Simulation summary

wurtzite InN (P63mc), +1.6% biaxial strain in the (0001) plane, other dimensions held by PET-OMat-S (machine-learned potential) → energy difference ΔE with respect to the unstrained lattice 6.905 meV per atom, mean in-plane stress σ<sub>∥</sub> (positive = tensile) 4.220 GPa
CdZnSSe (P3m1, No. 156), +2% biaxial strain in the (0001) plane, other dimensions held by Stillinger-Weber (force field) → energy difference ΔE with respect to the unstrained lattice 9.483 meV per atom, mean in-plane stress σ<sub>∥</sub> (positive = tensile) 3.103 GPa
Zr<sub>4</sub>HfO<sub>10</sub> (R-3m, No. 166), -1% biaxial strain in the (0001) plane by PET-OMAD-S (machine-learned potential) → energy difference ΔE with respect to the unstrained lattice 2.234 meV per atom, mean in-plane stress σ<sub>∥</sub> (positive = tensile) -3.337 GPa
BaFe<sub>2</sub>S<sub>4</sub> (I4/m, No. 87), -0.5% uniaxial strain along [001] by DFT-LDA → energy difference ΔE with respect to the unstrained lattice 0.338 meV per atom, uniaxial stress (+ tensile, − compressive) -1.006 GPa